{"formula": "Ag4Au2Ga", "sg": "Cmmm", "xc": "DFT (r2SCAN)", "DOS at the Fermi level (SOC included) [per eV per atom]": 0.27}
{"formula": "RbTl2PuCl8", "sg": "P2/m", "xc": "r2SCAN+rVV10", "DOS at the Fermi level (SOC included) [per eV per atom]": 0.08}
{"formula": "Ca2Au2AsP", "sg": "P-6m2", "xc": "DFT (r2SCAN)", "DOS at the Fermi level (SOC included) [per eV per atom]": 0.03}
{"formula": "Np2Be4AlSi3", "sg": "P-4m2", "xc": "DFT (r2SCAN)", "DOS at the Fermi level (SOC included) [per eV per atom]": 0.33}
{"formula": "AuTeO4", "sg": "Cmmm", "xc": "r2SCAN+rVV10", "DOS at the Fermi level (SOC included) [per eV per atom]": 0.42}
{"formula": "Co3IrAl4", "sg": "P4/mmm", "xc": "DFT (r2SCAN)", "DOS at the Fermi level (SOC included) [per eV per atom]": 0.23, "spin-orbit-corrected cohesive energy E_coh [eV atom⁻¹]": 4.99}
{"formula": "Sc4Ag3Au2", "sg": "P-3m1", "xc": "DFT (r2SCAN)", "DOS at the Fermi level (SOC included) [per eV per atom]": 0.76}
{"formula": "TaNb6Au", "sg": "Amm2", "xc": "DFT (r2SCAN)", "DOS at the Fermi level (SOC included) [per eV per atom]": 0.79}
{"formula": "Co4RhIr", "sg": "F-43m", "xc": "DFT (r2SCAN)", "DOS at the Fermi level (SOC included) [per eV per atom]": 0.66, "spin-orbit-corrected cohesive energy E_coh [eV atom⁻¹]": 5.04}
{"formula": "Ba5YTe6", "sg": "C2/m", "xc": "r2SCAN+rVV10", "DOS at the Fermi level (SOC included) [per eV per atom]": 0.26}
{"formula": "ZrPd5Pt6", "sg": "Immm", "xc": "DFT (r2SCAN)", "DOS at the Fermi level (SOC included) [per eV per atom]": 1.14}
{"formula": "Ru2AlSn", "sg": "P4/mmm", "xc": "DFT (r2SCAN)", "DOS at the Fermi level (SOC included) [per eV per atom]": 0.34}
{"formula": "TaWMo", "sg": "P3m1", "xc": "DFT (r2SCAN)", "DOS at the Fermi level (SOC included) [per eV per atom]": 0.42}
{"formula": "BaHfAu2Ga2", "sg": "P-6m2", "xc": "DFT (r2SCAN)", "DOS at the Fermi level (SOC included) [per eV per atom]": 0.51}
{"formula": "Sc4HfPt5", "sg": "P4/mmm", "xc": "DFT (r2SCAN)", "DOS at the Fermi level (SOC included) [per eV per atom]": 0.62, "spin-orbit-corrected cohesive energy E_coh [eV atom⁻¹]": 6.00}
{"formula": "Mn2TeSe2", "sg": "Immm", "xc": "DFT (r2SCAN)", "DOS at the Fermi level (SOC included) [per eV per atom]": 0.38}